the reaction Rh(cod)(Cp)* → Rh(cyclo[CCH2CH2CHCHCH2CH2CH])(Cp)* + H* on Rh(211) precovered with 1.1 (Cp) per nm², 1.78 nm² cell, cod: 1,5-cyclooctadiene / harmonic transition-state theory on rev-vdW-DF2 (remark: this method missed its lab check on clean surfaces' barriers; may be too fast, as any rise to the separated fragments isn't counted) / log10 of the reaction probability per collision from the gas (300 °C, if the layer doesn't block it): 0.0
reaction IrCp(CO)2* → Ir(CO)2* + (Cp)* on Ir(111) precovered with 5.0 O per nm², simulation cell of 1.61 nm² in the surface plane / harmonic transition-state theory on RPBE//rev-vdW-DF2 (remark: DFT didn't follow the whole path; may be too fast, as any rise to the separated fragments isn't counted) / log10 of the reaction probability per collision from the gas (300 °C, if the layer doesn't block it): -6.5
surface reaction HCOOH* → HCO* + OH* on the (0001) facet of Ru precovered with 1.3 1,3-CHD nm⁻², 1.59 nm² cell, chd: 1,3-cyclohexadiene / harmonic transition-state theory on rev-vdW-DF2 (remark: this method missed its lab check on clean surfaces' barriers; the search may have missed a lower arrangement of the layer; any barrier to entering the layer is left out) / log10 of the reaction probability per collision from the gas (300 °C, if the layer doesn't block it): -0.1
MoF<sub>5</sub>* → MoF<sub>4</sub>* + F* on Mo(110) precovered with 10.7 H/nm², simulation cell of 1.12 nm² in the surface plane / harmonic transition-state theory on optB88-vdW//rev-vdW-DF2 (remark: the same calculation in rev-vdW-DF2 missed its lab check on clean surfaces' barriers; may be too fast, as any rise to the separated fragments isn't counted) / log10 of the reaction probability per collision from the gas (300 °C, if the layer doesn't block it): 0.0
surface step Co(CO)<sub>3</sub>(NO)(ads) → Co(CO)<sub>3</sub>(ads) + NO(ads) on Co/Si-terminated CoSi(100) with a preadsorbed H coverage of 12.8 nm⁻², simulation cell of 1.17 nm² in the surface plane / harmonic transition-state theory on optB88-vdW//rev-vdW-DF2 (remark: the same calculation in rev-vdW-DF2 missed its lab check on clean surfaces' barriers; the layer rearranges into a higher form than its reference, and a lower one may exist; only an estimate, as no saddle converged; may be too fast, as any rise to the separated fragments isn't counted; further bonds break past the saddle) / log10 of the reaction probability per collision from the gas (300 °C, if the layer doesn't block it): -7.0
reaction Cu(hfac)2* → Cu(CF3C(O)CC(CF3)O)(hfac)* + H* on Al-terminated θ-CuAl2(001) precovered with 1.6 CH3CH(CH2)CH3 per nm², 1.83 nm² cell, hfac: hexafluoroacetylacetonate / harmonic transition-state theory on optB88-vdW//rev-vdW-DF2 (remark: the same calculation in rev-vdW-DF2 missed its lab check on clean surfaces' barriers; the layer has a lower arrangement that the search missed; the surface itself rearranges; the layer rearranges into a lower form than its reference; may be too fast, as any rise to the separated fragments isn't counted) / log10 of the reaction probability per collision from the gas (300 °C, if the layer doesn't block it): 0.0
H transfer to the surface (SiH<sub>3</sub>N(CH<sub>3</sub>)<sub>2</sub>* → SiH<sub>2</sub>N(CH<sub>3</sub>)<sub>2</sub>* + H*) on the Si-terminated TaSi<sub>2</sub>(10-12) slab with a preadsorbed I layer of 6.5 atoms nm⁻², simulation cell of 1.53 nm² in the surface plane / harmonic transition-state theory on rev-vdW-DF2 (remark: this method missed its lab check on clean surfaces' barriers; the surface itself rearranges; the search may have missed a lower arrangement of the layer; may be too fast, as any rise to the separated fragments isn't counted) / log10 of the reaction probability per collision from the gas (300 °C, if the layer doesn't block it): -18.4
the reaction SiH4* → SiH3* + H* on Si-terminated CoSi2(111) precovered with 3.4 (EtCp) per nm², 1.49 nm² cell / harmonic transition-state theory on RPBE//rev-vdW-DF2 (remark: the layer has a lower arrangement that the search missed; the barrier may be too high, as the path starts above the reactants' lowest state; DFT didn't follow the whole path) / log10 of the reaction probability per collision from the gas (300 °C, if the layer doesn't block it): -12.8
reaction Ti(CH3)2Cp2* → Ti(cyclo[CCHCHCHCH])(CH3)2(Cp)* + H* on Si-terminated C54-TiSi2(111) precovered with 7.7 CH3 per nm², simulation cell of 1.82 nm² in the surface plane / harmonic transition-state theory on RPBE//rev-vdW-DF2 (remark: the surface itself rearranges; may be too fast, as any rise to the separated fragments isn't counted) / log10 of the reaction probability per collision from the gas (300 °C, if the layer doesn't block it): -41.1
reaction Ni(iPr-amd)2* → Ni(CH3CH(CH3)NC(CH3)NC(CH3)CH3)(iPr-amd)* + H* on Al/Ni-terminated NiAl(110) precovered with 8.5 H per nm², 1.64 nm² cell, iPr-amd: N,N'-diisopropylacetamidinate / harmonic transition-state theory on optB88-vdW//rev-vdW-DF2 (remark: the same calculation in rev-vdW-DF2 missed its lab check on clean surfaces' barriers; the barrier may be far too high, as the path may not begin at the reactant's lowest pose; the surface itself rearranges; any barrier to entering the layer is left out; may be too fast, as any rise to the separated fragments isn't counted) / log10 of the reaction probability per collision from the gas (300 °C, if the layer doesn't block it): 0.0
decomposition of adsorbed Al(C<sub>2</sub>H<sub>5</sub>)<sub>3</sub> to adsorbed Al(C<sub>2</sub>H<sub>5</sub>)<sub>2</sub> and C<sub>2</sub>H<sub>5</sub> over Al/Ir-terminated IrAl(110) with 15.6 preadsorbed iridium atoms per square nanometer, simulation cell of 1.02 nm² in the surface plane / harmonic transition-state theory on optB88-vdW//rev-vdW-DF2 (remark: the same calculation in rev-vdW-DF2 missed its lab check on clean surfaces' barriers; no saddle, as the path falls straight to the products; may be too fast, as any rise to the separated fragments isn't counted) / log10 of the reaction probability per collision from the gas (300 °C): 0.0
I transfer to the surface (SiH<sub>2</sub>I<sub>2</sub>* → SiH<sub>2</sub>I* + I*) on the Si-terminated NbSi<sub>2</sub>(10-12) slab with a preadsorbed F layer of 16.3 atoms nm⁻², simulation cell of 1.53 nm² in the surface plane / harmonic transition-state theory on r2SCAN+rVV10//rev-vdW-DF2 (remark: the same calculation in rev-vdW-DF2 missed its lab check on clean surfaces' barriers; the layer has a lower arrangement that the search missed; the surface itself rearranges; the layer rearranges into a higher form than its reference, and a lower one may exist; may include a further rebuilding of the surface; only an estimate, as no saddle converged) / log10 of the reaction probability per collision from the gas (300 °C, if the layer doesn't block it): -21.4